Simulation summary

Compound, System, Functional, Remark, Result
an O vacancy in amorphous In-Ga oxide (In:Ga = 1:2), "180-atom sample no. 5, Fermi level at the conduction band minimum, against ½O2", HSE06 (relaxed in HSE06), a learned potential made the glass; not checked against measurements, lowest formation energy plus long-range migration barrier (charge +2) 3.63 eV
O-vacancy defect in a-In-Ga-Zn-O of metal composition In:Ga:Zn = 1:1:2 (atomic), "162-atom sample no. 4, Fermi level at the conduction band minimum, against ½O2", DD-PBE0, a learned potential made the glass; not checked against measurements; corrected for the glass's own relaxation, lowest formation energy plus long-range migration barrier (charge +2) 4.51 eV
hydrogen interstitial defect in amorphous In-Ga-Zn oxide of metal composition In:Ga:Zn = 1:1:4, "156-atom sample no. 4, Fermi level at the conduction band minimum, against ½H2", DD-PBE0, "a learned potential made the glass; the activation energy is too high, to judge by measurements", lowest formation energy plus long-range migration barrier (charge +1) 0.70 eV
hydrogen interstitial defect in amorphous In-Ga-Zn oxide of metal composition In:Ga:Zn = 3:2:1, "174-atom sample no. 7, Fermi level at the conduction band minimum, against ½H2", DFT-r2SCAN, "a learned potential made the glass; the activation energy is too high, to judge by measurements", lowest formation energy plus long-range migration barrier (charge +1) 0.00 eV
oxygen vacancy in amorphous In–Zn–O (In:Zn = 2:1), "168-atom sample no. 2, Fermi level at the conduction band minimum, against ½O2", DFT-HSE06, a learned potential made the glass; not checked against measurements, lowest formation energy plus long-range migration barrier (charge +2) 2.11 eV
an O vacancy in amorphous In-Ga-Zn oxide (In:Ga:Zn = 1:3:6), "154-atom sample no. 6, Fermi level at the conduction band minimum, against ½O2", DFT-r2SCAN, a learned potential made the glass; not checked against measurements; corrected for the glass's own relaxation, lowest formation energy plus long-range migration barrier (charge +2) 3.43 eV
interstitial H in amorphous In-Ga-Zn oxide (In:Ga:Zn = 2:2:1), "168-atom sample no. 1, Fermi level at the conduction band minimum, against ½H2", DFT-HSE06, "a learned potential made the glass; the activation energy is too high, to judge by measurements", lowest formation energy plus long-range migration barrier (charge +1) 0.29 eV
oxygen vacancy in amorphous In–Ga–O (In:Ga = 1:5), "180-atom sample no. 3, Fermi level at the conduction band minimum, against ½O2", DFT-HSE06, a learned potential made the glass; not checked against measurements; corrected for the glass's own relaxation, lowest formation energy plus long-range migration barrier (charge +2) 4.42 eV
interstitial H in amorphous Ga2O3, "180-atom sample no. 5, Fermi level at the conduction band minimum, against ½H2", DD-PBE0, "a learned potential made the glass; the activation energy is too high, to judge by measurements; the highest saddle's energy is only estimated", lowest formation energy plus long-range migration barrier (charge +1) 1.75 eV
interstitial H in amorphous In-Ga-Zn oxide (In:Ga:Zn = 2:1:2), "161-atom sample no. 4, Fermi level at the conduction band minimum, against ½H2", DD-PBE0, "a learned potential made the glass; the activation energy is too high, to judge by measurements; corrected for the glass's own relaxation", lowest formation energy plus long-range migration barrier (charge +1) 0.17 eV
hydrogen interstitial defect in amorphous In-Ga-Zn oxide of metal composition In:Ga:Zn = 2:3:1, "174-atom sample no. 3, Fermi level at the conduction band minimum, against ½H2", HSE06 (relaxed in HSE06), "a learned potential made the glass; the activation energy is too high, to judge by measurements", lowest formation energy plus long-range migration barrier (charge +1) 0.59 eV
H at an interstitial site in amorphous Ga-Zn oxide (Ga:Zn = 1:1 at. ratio), "162-atom sample no. 4, Fermi level at the conduction band minimum, against ½H2", HSE06 (relaxed in HSE06), "a learned potential made the glass; the activation energy is too high, to judge by measurements", lowest formation energy plus long-range migration barrier (charge +1) 0.96 eV
hydrogen interstitial defect in amorphous In-Ga-Zn oxide of metal composition In:Ga:Zn = 1:3:2, "168-atom sample no. 2, Fermi level at the conduction band minimum, against ½H2", HISS, "a learned potential made the glass; the activation energy is too high, to judge by measurements", lowest formation energy plus long-range migration barrier (charge +1) 1.14 eV
hydrogen interstitial defect in amorphous In-Ga-Zn oxide of metal composition In:Ga:Zn = 2:1:3, "162-atom sample no. 1, Fermi level at the conduction band minimum, against ½H2", HSE06 (relaxed in HSE06), "a learned potential made the glass; the activation energy is too high, to judge by measurements", lowest formation energy plus long-range migration barrier (charge +1) 0.13 eV
a-InGaZnO4 (cooled at 270 K/ps) with interstitial H, "mean over samples, Fermi level at the conduction band minimum, against ½H2", HISS, "a learned potential made the glass; the activation energy is too high, to judge by measurements", lowest formation energy plus long-range migration barrier (charge +1) 0.61 eV
oxygen vacancy in amorphous Ga–Zn–O (Ga:Zn = 1:5), "mean over samples, Fermi level at the conduction band minimum, against ½O2", HSE06 (relaxed in HSE06), a learned potential made the glass; not checked against measurements, lowest formation energy plus long-range migration barrier (charge +2) 4.36 eV
H at an interstitial site in amorphous Ga-Zn oxide (Ga:Zn = 5:1 at. ratio), "174-atom sample no. 2, Fermi level at the conduction band minimum, against ½H2", HSE06 (relaxed in HSE06), "a learned potential made the glass; the activation energy is too high, to judge by measurements", lowest formation energy plus long-range migration barrier (charge +1) 0.93 eV
H at an interstitial site in amorphous In-Ga oxide (In:Ga = 1:1 at. ratio), "mean over samples, Fermi level at the conduction band minimum, against ½H2", HSE06 (relaxed in HSE06), "a learned potential made the glass; the activation energy is too high, to judge by measurements", lowest formation energy plus long-range migration barrier (charge +1) 0.40 eV
interstitial H in amorphous In2O3, "180-atom sample no. 4, Fermi level at the conduction band minimum, against ½H2", HSE06 (relaxed in HSE06), "a learned potential made the glass; the activation energy is too high, to judge by measurements", lowest formation energy plus long-range migration barrier (charge +1) -0.34 eV
O-vacancy defect in a-In-Ga-Zn-O of metal composition In:Ga:Zn = 4:1:1 (atomic), "174-atom sample no. 6, Fermi level at the conduction band minimum, against ½O2", DFT-HSE06, a learned potential made the glass; not checked against measurements, lowest formation energy plus long-range migration barrier (charge +2) 2.52 eV
an O vacancy in amorphous In-Zn oxide (In:Zn = 1:2), "156-atom sample no. 1, Fermi level at the conduction band minimum, against ½O2", HSE06 (relaxed in HSE06), a learned potential made the glass; not checked against measurements; the highest saddle's energy is only estimated, lowest formation energy plus long-range migration barrier (charge +2) 3.00 eV
O-vacancy defect in a-In-Ga-Zn-O of metal composition In:Ga:Zn = 3:1:2 (atomic), "168-atom sample no. 4, Fermi level at the conduction band minimum, against ½O2", DFT-r2SCAN, a learned potential made the glass; not checked against measurements; corrected for the glass's own relaxation, lowest formation energy plus long-range migration barrier (charge +2) 2.90 eV
hydrogen interstitial defect in amorphous In-Ga-Zn oxide of metal composition In:Ga:Zn = 1:2:1, "171-atom sample no. 2, Fermi level at the conduction band minimum, against ½H2", DD-PBE0, "a learned potential made the glass; the activation energy is too high, to judge by measurements", lowest formation energy plus long-range migration barrier (charge +1) 0.68 eV
H at an interstitial site in amorphous In-Ga oxide (In:Ga = 2:1 at. ratio), "180-atom sample no. 8, Fermi level at the conduction band minimum, against ½H2", DFT-HSE06, "a learned potential made the glass; the activation energy is too high, to judge by measurements", lowest formation energy plus long-range migration barrier (charge +1) 0.14 eV